{"formula": "Al3 Fe1 Rh2", "sg": "P4/mmm", "xc": "SevenNet-0 (machine-learned potential)", "remark": "without LO-TO splitting", "highest Γ-point phonon frequency [cm⁻¹]": 372}
{"formula": "In1 Pt2 Sc3", "sg": "P4/mmm", "xc": "PBEsol", "formation energy per atom [eV per atom]": -1.0}
{"formula": "MgCdZn2O4", "sg": "I-4m2", "case": "(100) surface, 11.1 Å film", "xc": "HSEsol", "VBM depth below vacuum [eV]": 5.3}
{"formula": "SrIrNiZn", "sg": "R3m", "case": "(11-20) surface, 6.3 Å film", "xc": "GAM", "N(E) within ~0.2 eV of EF [states/eV per atom]": 0.926}
{"formula": "Al1 Cu1 Fe1 (100)", "sg": "P4/nmm", "case": "4.4 Å thick", "xc": "PET-OMat-S (machine-learned potential)", "surface formation energy [J/m²]": 2.0}
{"formula": "Al1 Ge2 Pt7 (100)", "sg": "I4/mmm", "case": "4.0 Å thick", "xc": "N12", "work function φ [eV]": 4.7}
{"formula": "CaLa2ThN4", "sg": "I4/mmm", "xc": "r2SCAN", "mean atomic volume [A^3/atom]": 18}
{"formula": "Ni1 Pt1 Ru1 V1", "sg": "Pmmm", "case": "Ti at the vanadium position, 1 in every 8 substituted", "xc": "r2SCAN", "substitution energy E_sub [eV]": -1.2}